r2SCAN meta-GGA predicts that rhombohedral NiTiF6 in No. 148 has a density ρ of 3.65 g/cm^3, a formation energy with respect to competing phases of -45 meV per atom and an E_coh of 4.98 eV/atom.
DFT (PBE) gives CaTe2 in Pa-3 a density ρ of 4.47 g/cm^3, a formation energy with respect to competing phases of 84 meV per atom and an E_coh of 3.27 eV/atom.
r2SCAN meta-GGA gives monoclinic RbFeS2 in No. 15 a density ρ of 3.15 g/cm^3 and an E_coh of 3.89 eV/atom. Measurements on it find a density of 3.21 g/cm³ (X-ray density, X-ray diffraction).
r2SCAN meta-GGA gives orthorhombic Bi2Fe4O9 in No. 55 a density ρ of 6.42 g/cm^3. In experiments on it, the density is 6.51 g/cm³ (orthorhombic, ceramic).
r2SCAN meta-GGA gives EuTh2As2 in Pnma a density ρ of 9.03 g/cm^3, a formation energy with respect to competing phases of 200 meV per atom, an E_coh of 5.09 eV/atom and a D(E_F) of 0.70 per eV per atom.
r2SCAN meta-GGA predicts that cubic Ti4Fe5Co7 in No. 215 has a density ρ of 7.43 g/cm^3, a formation energy with respect to competing phases of 10 meV per atom, an E_coh of 4.99 eV/atom and a D(E_F) of 0.40 per eV per atom.
r2SCAN meta-GGA gives rhombohedral K3ReO5 in No. 148 a density ρ of 3.21 g/cm^3 and an E_coh of 4.45 eV/atom.
r2SCAN+rVV10 predicts that monoclinic YCCl in No. 12 has a density ρ of 3.84 g/cm^3 and a formation energy with respect to competing phases of 16 meV per atom.
DFT (PBE) gives tetragonal Li4LaMg4Al4 in No. 139 a density ρ of 2.43 g/cm^3, a formation energy with respect to competing phases of 36 meV per atom, an E_coh of 2.51 eV/atom and a D(E_F) of 0.40 per eV per atom.
r2SCAN meta-GGA gives cubic Mg4Pt3H6 in No. 229 a density ρ of 8.29 g/cm^3, a formation energy with respect to competing phases of -60 meV per atom, an E_coh of 3.47 eV/atom and a D(E_F) of 0.13 per eV per atom.
r2SCAN+rVV10 predicts that monoclinic CaP4O11 in No. 14 has a density ρ of 2.38 g/cm^3, a formation energy with respect to competing phases of -6 meV per atom and an E_coh of 5.49 eV/atom.
r2SCAN meta-GGA gives cubic Gd2OsH6 in No. 225 a density ρ of 8.93 g/cm^3, a formation energy with respect to competing phases of 66 meV per atom, an E_coh of 3.89 eV/atom and a D(E_F) of 0.35 per eV per atom.
r2SCAN+U gives CrOF2 in I41/amd a density ρ of 2.88 g/cm^3 and a D(E_F) of 0.114 per eV per atom.
r2SCAN+U+rVV10 gives triclinic NiVOF5 in No. 2 a density ρ of 4.00 g/cm^3 and a formation energy with respect to competing phases of -11 meV per atom.
DFT (PBE) gives tetragonal Ca2MnGe2 in No. 127 a density ρ of 4.21 g/cm^3, a formation energy with respect to competing phases of 152 meV per atom, an E_coh of 3.42 eV/atom and a D(E_F) of 0.50 per eV per atom.
r2SCAN meta-GGA predicts that LaCd5Sb4 in P-3m1 has a density ρ of 6.76 g/cm^3, a formation energy with respect to competing phases of 41 meV per atom, an E_coh of 2.29 eV/atom and a D(E_F) of 0.25 per eV per atom.
r2SCAN+rVV10 gives AgMnP2Se6 in C2 a density ρ of 4.93 g/cm^3, a formation energy with respect to competing phases of -10 meV per atom, an E_coh of 3.31 eV/atom and a D(E_F) of 0.39 per eV per atom.
r2SCAN+rVV10 gives orthorhombic CoICl in No. 33 a density ρ of 4.09 g/cm^3, a formation energy with respect to competing phases of 41 meV per atom and an E_coh of 3.20 eV/atom.
r2SCAN meta-GGA gives rhombohedral Sr2InTaO6 in No. 148 a density ρ of 7.00 g/cm^3, a formation energy with respect to competing phases of 6 meV per atom and an E_coh of 6.07 eV/atom.
r2SCAN meta-GGA gives hexagonal LaNi4Cu in No. 191 a density ρ of 8.51 g/cm^3, a formation energy with respect to competing phases of 0 meV per atom, an E_coh of 4.63 eV/atom and a D(E_F) of 0.61 per eV per atom.
r2SCAN meta-GGA predicts that cubic sodium arsenide (Na3As) in No. 225 has a density ρ of 2.70 g/cm^3, a formation energy with respect to competing phases of 43 meV per atom and an E_coh of 2.03 eV/atom. In the lab, Na3As (hexagonal, P63/mmc) shows a density of 2.328 g/cm³.
r2SCAN meta-GGA predicts that trigonal Y2ScP3 in No. 164 has a density ρ of 4.06 g/cm^3, a formation energy with respect to competing phases of 19 meV per atom, an E_coh of 5.53 eV/atom and a D(E_F) of 0.09 per eV per atom.
r2SCAN meta-GGA predicts that InBi in F-43m has a density ρ of 6.97 g/cm^3, an E_coh of 2.43 eV/atom and a D(E_F) of 0.023 per eV per atom.
r2SCAN+U gives rhombohedral ordered W0.5Mo0.5F3 in No. 148 a density ρ of 5.75 g/cm^3.
r2SCAN meta-GGA gives orthorhombic CuFeO3 in No. 44 a density ρ of 5.07 g/cm^3, a formation energy with respect to competing phases of 429 meV per atom, an E_coh of 4.14 eV/atom and a D(E_F) of 0.27 per eV per atom.
r2SCAN+rVV10 gives cubic Ba2EuBiO6 in No. 225 a density ρ of 7.50 g/cm^3, a formation energy with respect to competing phases of 15 meV per atom and an E_coh of 5.19 eV/atom.
r2SCAN meta-GGA gives rhombohedral ordered MnFe2Ge0.5Si0.5 in No. 166 a density ρ of 7.73 g/cm^3, a formation energy with respect to competing phases of 110 meV per atom, an E_coh of 4.29 eV/atom and a D(E_F) of 0.53 per eV per atom.
DFT (PBE) gives CaTa2O6 in P42/mnm a density ρ of 7.14 g/cm^3, a formation energy with respect to competing phases of 64 meV per atom and an E_coh of 7.05 eV/atom.
r2SCAN meta-GGA predicts that tetragonal MgHgSiS4 in No. 82 has a density ρ of 3.74 g/cm^3.
r2SCAN meta-GGA gives hexagonal Zr3Ti2Zn3 in No. 193 a density ρ of 6.53 g/cm^3, a formation energy with respect to competing phases of 42 meV per atom, an E_coh of 4.06 eV/atom and a D(E_F) of 0.84 per eV per atom.
r2SCAN+U gives Ca2MnVO6 in P21/c a density ρ of 4.34 g/cm^3 and a D(E_F) of 0.06 per eV per atom.
r2SCAN+U+rVV10 gives monoclinic FeAl2I8 in No. 12 a density ρ of 4.41 g/cm^3 and a formation energy with respect to competing phases of -4 meV per atom.